orthorhombic CuPd2Mg5 (Pbam), Al_{Mg} center (13-fold site), 1 in 20 by r²SCAN+rVV10 → electronic DOS in a window of about ±0.4 eV centered on the Fermi energy 0.317 states/eV per atom
FeCo4Ni8 (C2/m) by HISS → electronic DOS in a window of about ±0.4 eV centered on the Fermi energy 0.303 states/eV per atom, spin polarization P close to the Fermi level -35.30 %, largest on-site spin moment 3.373 Bohr magnetons